Calculated properties

When antisite tantalum on the yttrium sublattice in M-YTaO4 is calculated with hybrid DFT (HSE06), the double donor level (1+/2+) above E_v is 3.89 eV and the double donor level (1+/2+) below E_c is 1.83 eV. When the (010) surface of Zn2TeS (Cm) (ending in Zn2TeS over Zn2TeS) is calculated with DFT (r2SCAN), the mean in-plane tensile surface stress is 0.2 N/m. When a vacancy on the lanthanum sublattice in SrLaAsSe (R3m) is calculated with r²SCAN+rVV10 with HSE06 band edges, the emission linewidth at 300 K for electron capture by the -2 charge state is 0.28 eV. We ran r²SCAN with HSE06 band edges on lithium on the zinc site in ZnGa2O4 (Imma) (growth conditions giving the lowest defect formation energy) (remark: further charges may be stable) and found that its E_f(q = 0, E_F = E_VBM) is 1.96 eV and its E_f(q = -1, E_F = E_VBM) is 2.75 eV. We ran DFT (r2SCAN) on the (100) surface plane of KMnO4 (Pnma) (KO-terminated, with O beneath, from the bulk band edges) and found that its valence band maximum below the vacuum level is 7.09 eV. When zirconium on the indium site in In2SnO5 (Cmcm) (growth conditions giving the lowest defect formation energy) is calculated with r²SCAN with HSE06 band edges, the E_f(q = +1, E_F = E_VBM) is -2.96 eV and the E_f(q = 0, E_F = E_VBM) is -0.07 eV. When Zr on Dy's site in Dy3CuGeSe7 (P63) (in the growth that favours it most) is calculated with r²SCAN with HSE06 band edges (remark: further charges may be stable), the E_f(q = +1, E_F = E_VBM) is -0.20 eV and the E_f(q = 0, E_F = E_VBM) is 1.42 eV. We ran DFT (r2SCAN) on cobalt dissolved at low concentration in C40 NbGe2 (remark: it replaces Ge; with a chemical potential of -0.07 eV for the replaced atom) and found that its solution energy E_sol (elemental solute reference) is 0.83 eV.